First-principles data

r2SCAN run on rhombohedral potassium iodate (No. 146) (remark: with a line 81% as strong at 720 cm⁻¹) finished: frequency of the most intense Raman mode in the 700–1400 cm⁻¹ range = 751 1/cm
PBEsol run on monoclinic K2MoO6C (No. 5), window: 700 1400 finished: frequency of the most intense Raman mode in the 700–1400 cm⁻¹ range = 890 1/cm, absolute Raman efficiency of the dominant line in the 700–1400 cm⁻¹ window = 57.0 10⁻⁹ per cm and steradian, Raman efficiency summed over all non-longitudinal modes between 700 and 1400 cm⁻¹ = 106.2 10⁻⁹ per cm and steradian, area of the most intense Raman band in the 700–1400 cm⁻¹ range as a percentage of the full-spectrum area = 14 %, frequency of the highest optical mode at q = 0 neglecting LO–TO splitting = 2355 1/cm
r2SCAN run on trigonal V2HfBaO8 (No. 164) (remark: with a line 86% as strong at 780 cm⁻¹) finished: frequency of the most intense Raman mode in the 700–1400 cm⁻¹ range = 956 1/cm
r2SCAN run on monoclinic TiO5Se (No. 14), window: 700 1400 finished: frequency of the most intense Raman mode in the 700–1400 cm⁻¹ range = 715 1/cm, absolute Raman efficiency of the dominant line in the 700–1400 cm⁻¹ window = 3565.4 10⁻⁹ per cm and steradian, Raman efficiency summed over all non-longitudinal modes between 700 and 1400 cm⁻¹ = 4305.2 10⁻⁹ per cm and steradian, area of the most intense Raman band in the 700–1400 cm⁻¹ range as a percentage of the full-spectrum area = 60 %, frequency of the highest optical mode at q = 0 neglecting LO–TO splitting = 1004 1/cm
r2SCAN run on BiCd2VO6 (Cmc21), window: 700 1400 (remark: with a line 91% as strong at 812 cm⁻¹) finished: frequency of the most intense Raman mode in the 700–1400 cm⁻¹ range = 867 1/cm
PBEsol run on monoclinic potassium peroxydicarbonate (No. 15), window: 700 1400 finished: frequency of the most intense Raman mode in the 700–1400 cm⁻¹ range = 776 1/cm, absolute Raman efficiency of the dominant line in the 700–1400 cm⁻¹ window = 105.0 10⁻⁹ per cm and steradian, Raman efficiency summed over all non-longitudinal modes between 700 and 1400 cm⁻¹ = 241.5 10⁻⁹ per cm and steradian, area of the most intense Raman band in the 700–1400 cm⁻¹ range as a percentage of the full-spectrum area = 19 %, frequency of the highest optical mode at q = 0 neglecting LO–TO splitting = 1751 1/cm